Computed values

With G0W0@r2SCAN, we obtain for BiTe4 (space group R-3m) (start: r²SCAN) a lifetime of electrons at 2 eV by G0W0 of 6.1 fs, an inelastic mean free path of electrons at 2 eV by G0W0 of 5.1 nm, a lifetime of holes at 2 eV by G0W0 of 6.6 fs, an inelastic mean free path of holes at 2 eV by G0W0 of 7.8 nm and an inelastic mean free path of electrons at 5 eV by G0W0 of 3.9 nm.

Calculations on the hafnium selenide HfSe (space group P4/nmm, #129) with G0W0@r2SCAN yield a lifetime of electrons at 2 eV by G0W0 of 4.4 fs, an inelastic mean free path of electrons at 2 eV by G0W0 of 2.9 nm, an inelastic mean free path of electrons at 5 eV by G0W0 of 0.9 nm, a lifetime of holes at 2 eV by G0W0 of 5.4 fs and an inelastic mean free path of holes at 2 eV by G0W0 of 1.3 nm.

With G0W0@r2SCAN, we obtain for the silver telluride AgTe3 (space group I4/mmm, #139) (start: r²SCAN) a lifetime of electrons at 2 eV by G0W0 of 6.6 fs, an inelastic mean free path of electrons at 2 eV by G0W0 of 6.6 nm, a lifetime of holes at 2 eV by G0W0 of 5.0 fs, an inelastic mean free path of holes at 2 eV by G0W0 of 4.8 nm and an inelastic mean free path of electrons at 5 eV by G0W0 of 3.8 nm.

With G0W0@r2SCAN, we obtain for the bismuth titanium selenide BiTiSe2 (space group R-3m, #166) (start: r²SCAN) a lifetime of electrons at 2 eV by G0W0 of 2.2 fs, an inelastic mean free path of electrons at 2 eV by G0W0 of 0.9 nm, a lifetime of holes at 2 eV by G0W0 of 9.2 fs, an inelastic mean free path of holes at 2 eV by G0W0 of 5.9 nm and an inelastic mean free path of electrons at 5 eV by G0W0 of 0.9 nm.

Calculations on half-Heusler CoTaSb with G0W0@r2SCAN yield a lifetime of electrons at 2 eV by G0W0 of 2.6 fs, an inelastic mean free path of electrons at 2 eV by G0W0 of 1.6 nm, an inelastic mean free path of electrons at 5 eV by G0W0 of 1.2 nm, a lifetime of holes at 2 eV by G0W0 of 11.8 fs and an inelastic mean free path of holes at 2 eV by G0W0 of 2.4 nm.

Calculations on the copper silicide Cu15Si4 (space group I-43d, #220) with G0W0@r2SCAN yield a lifetime of electrons at 2 eV by G0W0 of 18.8 fs, an inelastic mean free path of electrons at 2 eV by G0W0 of 8.3 nm, an inelastic mean free path of electrons at 5 eV by G0W0 of 1.9 nm, a lifetime of holes at 2 eV by G0W0 of 20.7 fs and an inelastic mean free path of holes at 2 eV by G0W0 of 2.9 nm.

Calculations on NbW3 (space group Fm-3m) with G0W0@r2SCAN yield a lifetime of electrons at 2 eV by G0W0 of 24.2 fs, an inelastic mean free path of electrons at 2 eV by G0W0 of 19.8 nm, an inelastic mean free path of electrons at 5 eV by G0W0 of 1.8 nm, a lifetime of holes at 2 eV by G0W0 of 11.3 fs and an inelastic mean free path of holes at 2 eV by G0W0 of 5.1 nm.

With G0W0@r2SCAN, we obtain for BiScTe (space group P4/nmm) (start: r²SCAN) a lifetime of electrons at 2 eV by G0W0 of 2.3 fs, an inelastic mean free path of electrons at 2 eV by G0W0 of 0.6 nm, a lifetime of holes at 2 eV by G0W0 of 7.6 fs, an inelastic mean free path of holes at 2 eV by G0W0 of 3.4 nm and an inelastic mean free path of electrons at 5 eV by G0W0 of 0.8 nm.

With G0W0@r2SCAN, we obtain for Ti4Mo3 intermetallic (space group R-3, #148) (start: r²SCAN) a lifetime of electrons at 2 eV by G0W0 of 5.8 fs, an inelastic mean free path of electrons at 2 eV by G0W0 of 1.7 nm, a lifetime of holes at 2 eV by G0W0 of 3.5 fs, an inelastic mean free path of holes at 2 eV by G0W0 of 0.6 nm and an inelastic mean free path of electrons at 5 eV by G0W0 of 0.6 nm.

With G0W0@r2SCAN, we obtain for RbK4Ba intermetallic (space group P-3m1, #164) (start: r²SCAN) a lifetime of electrons at 2 eV by G0W0 of 2.1 fs, an inelastic mean free path of electrons at 2 eV by G0W0 of 0.8 nm, a lifetime of holes at 2 eV by G0W0 of 1.0 fs, an inelastic mean free path of holes at 2 eV by G0W0 of 0.4 nm and an inelastic mean free path of electrons at 5 eV by G0W0 of 0.1 nm.

Calculations on the tin antimonide Sn5Sb6 (space group R-3m, #166) (start: r²SCAN) with G0W0@r2SCAN yield a lifetime of electrons at 2 eV by G0W0 of 9.5 fs, an inelastic mean free path of electrons at 2 eV by G0W0 of 8.7 nm, a lifetime of holes at 2 eV by G0W0 of 8.1 fs, an inelastic mean free path of holes at 2 eV by G0W0 of 7.2 nm and an inelastic mean free path of electrons at 5 eV by G0W0 of 2.4 nm.

With G0W0@r2SCAN, we obtain for MgHgIn2 (space group P4/mmm) a lifetime of electrons at 2 eV by G0W0 of 12.5 fs, an inelastic mean free path of electrons at 2 eV by G0W0 of 17.6 nm, an inelastic mean free path of electrons at 5 eV by G0W0 of 3.6 nm, a lifetime of holes at 2 eV by G0W0 of 9.4 fs and an inelastic mean free path of holes at 2 eV by G0W0 of 12.2 nm.

With G0W0@r2SCAN, we obtain for LiZn2Ge (space group Fm-3m) a lifetime of electrons at 2 eV by G0W0 of 10.2 fs, an inelastic mean free path of electrons at 2 eV by G0W0 of 11.4 nm, an inelastic mean free path of electrons at 5 eV by G0W0 of 3.2 nm, a lifetime of holes at 2 eV by G0W0 of 10.2 fs and an inelastic mean free path of holes at 2 eV by G0W0 of 10.9 nm.

Calculations on the magnesium hafnium sulfide MgHf3S6 (space group R-3, #148) with G0W0@r2SCAN yield a lifetime of electrons at 2 eV by G0W0 of 1.7 fs, an inelastic mean free path of electrons at 2 eV by G0W0 of 0.9 nm, an inelastic mean free path of electrons at 5 eV by G0W0 of 0.7 nm, a lifetime of holes at 2 eV by G0W0 of 20.8 fs and an inelastic mean free path of holes at 2 eV by G0W0 of 6.8 nm.

With G0W0@r2SCAN, we obtain for the tantalum silicide TaSi2 (space group I4/mmm, #139) a lifetime of electrons at 2 eV by G0W0 of 17.1 fs, an inelastic mean free path of electrons at 2 eV by G0W0 of 14.5 nm, an inelastic mean free path of electrons at 5 eV by G0W0 of 2.5 nm, a lifetime of holes at 2 eV by G0W0 of 8.9 fs and an inelastic mean free path of holes at 2 eV by G0W0 of 5.0 nm.

With G0W0@r2SCAN, we obtain for the indium telluride InTe3 (space group Im-3m, #229) a lifetime of electrons at 2 eV by G0W0 of 6.2 fs, an inelastic mean free path of electrons at 2 eV by G0W0 of 6.9 nm, an inelastic mean free path of electrons at 5 eV by G0W0 of 2.3 nm, a lifetime of holes at 2 eV by G0W0 of 7.7 fs and an inelastic mean free path of holes at 2 eV by G0W0 of 6.1 nm.

Calculations on Sn3As2 (space group R-3m) with G0W0@r2SCAN yield a lifetime of electrons at 2 eV by G0W0 of 11.2 fs, an inelastic mean free path of electrons at 2 eV by G0W0 of 16.8 nm, an inelastic mean free path of electrons at 5 eV by G0W0 of 2.8 nm, a lifetime of holes at 2 eV by G0W0 of 11.8 fs and an inelastic mean free path of holes at 2 eV by G0W0 of 10.0 nm.

With G0W0@r2SCAN, we obtain for CaTaN2 (space group R-3m) a lifetime of electrons at 2 eV by G0W0 of 3.1 fs, an inelastic mean free path of electrons at 2 eV by G0W0 of 1.5 nm, an inelastic mean free path of electrons at 5 eV by G0W0 of 1.1 nm, a lifetime of holes at 2 eV by G0W0 of 3.6 fs and an inelastic mean free path of holes at 2 eV by G0W0 of 1.7 nm.

Calculations on the tin telluride SnTe2 (space group P-3m1, #164) with G0W0@r2SCAN yield a lifetime of electrons at 2 eV by G0W0 of 3.4 fs, an inelastic mean free path of electrons at 2 eV by G0W0 of 1.5 nm, an inelastic mean free path of electrons at 5 eV by G0W0 of 1.9 nm, a lifetime of holes at 2 eV by G0W0 of 2.4 fs and an inelastic mean free path of holes at 2 eV by G0W0 of 1.5 nm.

With G0W0@r2SCAN, we obtain for MgAu4Zn3 intermetallic (space group R-3m, #166) a lifetime of electrons at 2 eV by G0W0 of 21.0 fs, an inelastic mean free path of electrons at 2 eV by G0W0 of 25.7 nm, an inelastic mean free path of electrons at 5 eV by G0W0 of 4.7 nm, a lifetime of holes at 2 eV by G0W0 of 14.6 fs and an inelastic mean free path of holes at 2 eV by G0W0 of 14.9 nm.

Calculations on Po2Te (space group P3_112, #151) with G0W0@r2SCAN yield a lifetime of electrons at 2 eV by G0W0 of 9.3 fs, an inelastic mean free path of electrons at 2 eV by G0W0 of 7.8 nm, an inelastic mean free path of electrons at 5 eV by G0W0 of 5.4 nm, a lifetime of holes at 2 eV by G0W0 of 10.0 fs and an inelastic mean free path of holes at 2 eV by G0W0 of 9.3 nm.

With G0W0@r2SCAN, we obtain for the lutetium telluride LuTe3 (space group Cmcm, #63) (start: r²SCAN) a lifetime of electrons at 2 eV by G0W0 of 14.4 fs, an inelastic mean free path of electrons at 2 eV by G0W0 of 11.4 nm, a lifetime of holes at 2 eV by G0W0 of 7.6 fs, an inelastic mean free path of holes at 2 eV by G0W0 of 3.5 nm and an inelastic mean free path of electrons at 5 eV by G0W0 of 2.1 nm.

Calculations on SrCa2 intermetallic (space group Immm, #71) (start: r²SCAN) with G0W0@r2SCAN yield a lifetime of electrons at 2 eV by G0W0 of 2.7 fs, an inelastic mean free path of electrons at 2 eV by G0W0 of 1.1 nm, a lifetime of holes at 2 eV by G0W0 of 1.5 fs, an inelastic mean free path of holes at 2 eV by G0W0 of 1.1 nm and an inelastic mean free path of electrons at 5 eV by G0W0 of 0.2 nm.

With G0W0@r2SCAN, we obtain for Al2SiC (space group R3m, #160) a lifetime of electrons at 2 eV by G0W0 of 10.5 fs, an inelastic mean free path of electrons at 2 eV by G0W0 of 8.0 nm, an inelastic mean free path of electrons at 5 eV by G0W0 of 2.6 nm, a lifetime of holes at 2 eV by G0W0 of 12.1 fs and an inelastic mean free path of holes at 2 eV by G0W0 of 7.9 nm.